Calculations on Na4SeSO8 (F222, #22) with PBE+D3(BJ) (remark: doubtful: it includes the strain energy of another functional's geometry) yield an excess enthalpy over a mechanical mixture of Fddd Na2SO4 and Fddd Na2SeO4 of 3.425 meV/atom.